Calculated properties

Task: estimate the r2SCAN result for hexagonal Ga₃AlSr₄Ge₄ [P6̄m2] (remark: doubtful: the cell and its end members may not have kept one structure).
Answer: SrAlGe–SrGaGe mixing energy (P6̄m2 endmembers as reference) 1.443 meV atom⁻¹